Computed values

HSE06-D3(BJ)//r²SCAN+rVV10 gives the reaction O-H* + Zr(NMe2)4 → O-Zr(NMe2)3* + HNMe2 (first ligand exchange) on hydroxylated anatase TiO2(001), with 4.7 terminal OH per nm² (1.28 nm² cell) (remark: r2SCAN+rVV10 missed its lab check on barriers; no saddle was found; other bonds change too) an overall barrier (largest rise from any state to a later one, desorption included) of 0.93 eV.

r²SCAN+rVV10 gives the reaction O-H* + Ti(NMe2)4 → O-Ti(NMe2)3* + HNMe2 (first ligand exchange) on Ge(100)-(2×1), with one OH and one H on each dimer, and every OH on the same side of the row (1.28 nm² cell) a H-N distance at the transition state (a bond that the reaction forms) of 1.24 Å, a Ti-O distance at the transition state (a bond that the reaction forms) of 3.36 Å, a O-H distance at the transition state (a bond that the reaction breaks) of 1.26 Å, a Ti-N distance at the transition state (a bond that the reaction breaks) of 2.07 Å and a lower bound on the transition state's imaginary frequency of 507 cm-1.

ωB97X-D3(BJ) predicts that the transition state of the gas-phase protolysis Zr(N(CH3)2)4 + CH3OH → Zr(N(CH3)2)3(CH3O) + HN(CH3)2 (on the singlet potential energy surface) has a H-N distance (forming bond) of 1.48 Å and a H-N Mayer bond order (forming bond) of 0.24.

LAK on r²SCAN geometries predicts that an O atom (bonded to 1 In and 2 Ga; 2.77 Å from the defect) at an O vacancy holding one H (charge -1; as H on metal; the missing O was bonded to 3 Ga; nearest metals Ga at 1.8 Å, Ga at 1.8 Å, Ga at 2.6 Å, Ga at 3.4 Å and Ga at 3.5 Å) in amorphous In-Ga oxide (In:Ga = 1:5) (remark: such values missed their lab check; a learned potential made the glass; metals trap two of the electrons, and in HSE06 such forms are almost never as stable as charge +1; includes a lasting rearrangement of the glass) has a quadrupole coupling C_Q of ¹⁷O of -3.19 MHz.

RPBE on r²SCAN geometries predicts that substitutional indium on an hafnium site in a-Hf$_{41}$Si$_{11}$N$_{48}$ (site average) (remark: not checked against measurements; a learned potential made the glass; other atoms move most in some hops; some hops end in hardly any well; sites were chosen for an easy hop of the host's atom) has a barrier to hop into a neighbouring Hf vacancy of 0.41 eV.

DFT-r2SCAN predicts that interstitial N paired with Si substituting for Ru in ruthenium (P6$_3$/mmc) (96-site cell, d$_{pair}$ = 3.39 Å, 3 host neighbors in common, CN(N–Ru) = 6) has a shortest N-Ru distance of 1.99 Å.

HISS + one-dimensional multiphonon theory with HSE06 coupling gives an Al atom occupying a Ga lattice site complexed with a Li atom occupying a Zn lattice site (Al$_{Ga}$–Li$_{Zn}$) in IGZO (P2/m) (cation-ordered structure, total magnetic moment 1 μB for q = 0 and 0 μB for q = -1) (remark: the pair isn't bound at some charges; such values missed their lab check badly, and real capture can be far faster) a direct multiphonon capture cross-section at 300 K (electron capture at charge 0) of 2.2e-21 cm².

rev-vdW-DF2 predicts that the reaction Ti(NH3)CpCl* → Ti(HCl)(NH2)(Cp)* on N/Ti-terminated TiN(100) (remark: this method puts whole depositions too far uphill) has a reaction energy (each species adsorbed separately) of 2.89 eV.

DFT-HSE06 gives a Ba atom occupying a Hf lattice site complexed with a S atom occupying an O lattice site (Ba$_{Hf}$–S$_{O}$) in monoclinic hafnia (P2$_1$/c) (charge +1, spin 1/2, on the O site with 3 Hf at a mean 2.08 Å, about C1 symmetry, nucleus: Ba with 7 O at 2.34 to 3.36 Å and 1 S at 2.84 Å, part of the defect, 2.84 Å from the atom with the most spin) (remark: this charge is never the stable one; the isotropic part lacks core polarization) a principal ¹³⁷Ba hyperfine value (smallest in size) of -4.57 MHz, a principal ¹³⁷Ba hyperfine value (middle in size) of -5.00 MHz and a principal ¹³⁷Ba hyperfine value (largest in size) of 45.3 MHz.

r²SCAN molecular dynamics gives the phosphorus recoil atom in gallium phosphide (F$\bar{4}$3m) (one simulation of a primary knock-on atom with 4 bonds to gallium, 0 K cell of 144 atoms, launched with 13.1 eV roughly 3° off [100] and 52° from head-on toward a bonded neighbor, launch line passing 1.8 Å from the gallium atom 4.2 Å ahead) a distance of the struck atom from its site (at 3.76 fs) of 0.34 Å, a distance of the struck atom from its site (at 5.04 fs) of 0.45 Å, a distance of the struck atom from its site (at 7.69 fs) of 0.67 Å, a distance of the struck atom from its site (at 12.04 fs) of 1.00 Å, a distance of the struck atom from its site (at 17.01 fs) of 1.33 Å and a distance of the struck atom from its site (at 26.73 fs) of 1.88 Å.

r²SCAN+rVV10 gives the band of the Si-O stretch of OH bonded to Si (mixed with the bend of OH bonded to Si; motion of the slab's own bonds; 6 modes per cell) at the reacting site before the step Ru(chd)(CO)3 → Ru(chd)(CO)2* + CO (chd = 1,3-cyclohexadiene) on OH-terminated α-cristobalite SiO$_2$(101) with 4.9 single Si-OH groups per nm² (slab model with a cell area of 1.6 nm²) (remark: not checked against measurements) an infrared intensity (per cell, field normal to the surface) of 470 km/mol.

DFT-r2SCAN predicts that a Hf atom occupying a Ge lattice site complexed with a P atom occupying a Ge lattice site (Hf$_{Ge}$–P$_{Ge}$) in α-quartz germania (charge +1, atom: Hf with 4 O at 1.92 to 2.01 Å, part of the defect) has a Bader charge of Hf (ground state) of 2.60 e.